Compound  System  Functional  Remark  Result
amorphous In-Ga-O with In:Ga = 1:2  Ga atom (bonded to 4 O; 3.28 Å from the defect) at interstitial H (charge -1; as a hydroxyl; nearest metals Ga at 2.3 Å, Ga at 2.6 Å, Ga at 2.7 Å, In at 2.8 Å and Ga at 3.1 Å)  HSE06 on r²SCAN geometries  such values missed their lab check; a learned potential made the glass; metals trap two of the electrons, and in HSE06 such forms are almost never as stable as charge +1; includes a lasting rearrangement of the glass  ⁷¹Ga quadrupolar coupling constant C_Q 19.3 MHz
H adsorbed on clean Ru(0001), coverage 1.3 nm⁻²  reaction H(g) → H(surface), A = 0.76 nm² per surface cell  rev-vdW-DF2//r²SCAN+rVV10  r2SCAN+rVV10 missed its lab check  coverage-averaged reaction energy, 0 → this coverage -3.02 eV
Si<sub>3</sub>N<sub>4</sub>(0001) (β phase, NH<sub>2</sub>: 6.0 nm⁻², NH: 6.0 nm⁻²)  intact adsorbed acetic acid, surface concentration Γ = 0.67 nm⁻²  r²SCAN on r²SCAN+rVV10 geometries  -  vacuum level with the adsorbate relative to that of the adsorbate-free surface 0.38 eV
short-circuited CoSi<sub>2</sub>(111)/wz-ZnO(0001)/CoSi<sub>2</sub>(111) heterostructure with each electrode terminated by its Si plane  8-cation-layer film, CaF2-type CoSi<sub>2</sub> strained to the film lattice, abrupt monodomain model  PBEsol on r²SCAN+rVV10 geometries  not checked against measurements; an electrode reconstructed; carriers spilled into the film in r2SCAN+rVV10, so barriers and fields reflect a pinned band edge, not the interface  out-of-plane internal field E<sub>int</sub> in the film (positive if parallel to the polarization) 4.5 MV/cm
a-SiCN:H with 39 at.% H (modeled as Si<sub>36</sub>N<sub>22</sub>C<sub>28</sub>H<sub>54</sub>)  one H2 molecule, most favorable site in one cell, center to nearest glass atom 2.2 Å before insertion, shortest contact after insertion 2.17 Å for H–H  r²SCAN on r²SCAN+rVV10 geometries  not checked against measurements; the glass is a bond-switching model  solution energy (relative to the free gas, negative if bound) -0.04 eV
the gas-phase reaction Ta(NEt)Et3 → Ta(NEt)HEt2 + C2H4  -  ωB97M(2)//PBE0-D3(BJ)  not checked against measurements  enthalpy change of the reaction at 298 K 118.9 kJ/mol
thermal atomic layer deposition of iridium on Ir(111) with Ir(MeCp)(cod) as precursor and H<sub>2</sub> as co-reactant  doses: 10 Pa for 2 s then 100 Pa for 10 s, with 5 s purges, cod: 1,5-cyclooctadiene  a mean-field microkinetic model on rev-vdW-DF2 (worse than guessing on published processes)  this model missed its lab check; the model has no sink for the precursor's carbon, so any that stays limits growth; no growth of Ir, with solid C favoured; that may be false, as this functional puts deposition too far uphill  net growth per cycle (GPC) of Ir at 100 °C 0.00 atoms/nm²
gaseous B(vinyl)Cl2  name: dichloro(vinyl)borane  ωB97X-D3(BJ)  -  Hirshfeld atomic charge of B 0.17 e; vinyl ligand charge (Hirshfeld) -0.04 e; Hirshfeld charge on each Cl atom -0.07 e